- NaIn2Br3 [Immm], Imm2 configuration: CAM-B3LYP calculated band-gap energy 4.9 eV
- U2NBiSe2 [P-4m2]: SOGGA calculated band-gap energy 0.0 eV